gaseous Ru(dmae)2, name: bis(2-dimethylaminoethoxo)ruthenium / G0W0@ωB97X-D3(BJ)//ωB97X-D3(BJ) (remark: not checked against measurements; a ground state's spin is unsure) / electron binding energy of occupied level 31, numbered downward from the highest with degenerate levels taken together 23.4 eV / electron binding energy of occupied level 32, numbered downward from the highest with degenerate levels taken together 28.3 eV / electron binding energy of occupied level 33, numbered downward from the highest with degenerate levels taken together 29.2 eV
gaseous Mn(EtCp)(OH), name: (ethylcyclopentadienyl)(hydroxo)manganese / G0W0@ωB97X-D3(BJ)//ωB97X-D3(BJ) (remark: not checked against measurements) / electron binding energy of occupied level 31, numbered downward from the highest with degenerate levels taken together 18.1 eV / electron binding energy of occupied level 32, numbered downward from the highest with degenerate levels taken together 20.4 eV / electron binding energy of occupied level 33, numbered downward from the highest with degenerate levels taken together 22.3 eV / electron binding energy of occupied level 34, numbered downward from the highest with degenerate levels taken together 24.7 eV / electron binding energy of occupied level 35, numbered downward from the highest with degenerate levels taken together 26.9 eV / electron binding energy of occupied level 36, numbered downward from the highest with degenerate levels taken together 28.9 eV